Simulation summary

compound & case & theory & remark & result \\
\hline
amorphous InGaZnO4 of low density (5.24 g/cm³) & In atom (bonded to 5 O at 2.05 to 2.64 Å), defect-free, quenched sample 4 & r²SCAN with semicore states & such values missed their lab check, which had only other elements; a learned potential made the glass; the sign means little, as η is near 1 & ¹¹⁵In NMR quadrupolar coupling parameter C_Q -235 MHz \\
Ba-doped SrTiO$_{3}$ perovskite (1 Ba replacing Sr per 4 f.u.) & (001) epilayer with -1% biaxial strain, sp. gr. P4mm & r²SCAN+rVV10 & not checked against measurements; for one orientation of the dopants & average bond length d$_{av}$ of Ba 2.786 angstrom; shortest Ba bond length 2.748 angstrom; effective coordination number of Ba 11.9; largest deviation of Ba from its ideal lattice site 0.06 angstrom; average bond length d$_{av}$ of Sr 2.754 angstrom; shortest Sr bond length 2.686 angstrom \\
hydroxylated α-quartz SiO$_{2}$(0001) (9.7 geminal silanols/nm²) & etch step (*O)2SiF(OH) + HF(g) + NH3(g) → (*O)2SiF2 + H2O(g) + NH3(g) (HF replacing OH, with NH3 as the proton's relay), 1.44 nm² surface cell & HSE06-D3(BJ)//r²SCAN+rVV10 & r2SCAN+rVV10 missed its lab check on barriers; a higher saddle may lie on the way; a lower adsorbed state, with the proton already passed, may exist; a proton is already shared or passed in the adsorbed state; the saddle covers only a later part of the step; the saddle may be that of another motion & barrier height ΔE‡ above the adsorbed pre-reaction complex 0.65 eV; overall reaction barrier, taken as the greatest climb from any state to a later one on the energy profile including desorption 1.34 eV \\
the reaction H2* + O* → OH* + H* on Ru(0001) precovered with 11.8 O per nm² & 1.02 nm² cell & RPBE//rev-vdW-DF2 & a stray imaginary mode, so a lower structure may lie near & activation energy E$_{a}$ (reference: reactants adsorbed separately) 1.15 eV \\